Ga5IrY [P4/mmm]
functional: DFT (LDA)
mean atomic volume: 17.3 A^3/atom

AgLiNb2Pd2 [Amm2]
functional: BEEF-vdW
ΔEf: 0.06 eV/atom

L12 Pt3Sn [Pm-3m], (001) biaxial strain, ε = +2%
functional: PET-OMat-S (machine-learned potential)
strain-induced change in total energy: 7.106 meV/atom
average in-plane normal stress (+ tensile, − compressive): 3.259 GPa

Hf3Te [Pm-3n]
functional: hybrid DFT (HSE06)
computed bandgap: 0.00 eV

TaNbMn [Imma]
functional: r2SCAN+rVV10
net spin moment: 0.46 μB/atom

I5K3Li2 [Imm2]
functional: DFT (LDA)
CBM effective mass: 0.32 m_e

AlIrTiZn [F-43m]
functional: PET-OMat-S (machine-learned potential)
remark: without LO-TO splitting
maximum zone-center phonon frequency (no LO-TO splitting): 283 cm-1

Ti2AlSb3 [P-4m2]
functional: optB88-vdW
average DOS within approximately ±0.2 eV of the Fermi level: 0.518 states/eV per atom

Ni3W [Pm-3n]
functional: DFT (r2SCAN)
ΔEf: -0.02 eV/atom

Zr2C (dizirconium carbide) [P-3m1], lattice fixed to that of Nb2C
functional: DFT (r2SCAN)
minimum optical phonon frequency ω_min at the Γ point (imaginary modes negative): 207.4 cm-1

In6SSe2Te3 [P1]
functional: r2SCAN+D3(BJ)
computed bandgap: 0.96 eV

Cu5Sn [R32]
functional: DFT (r2SCAN)
ΔEf: 0.05 eV/atom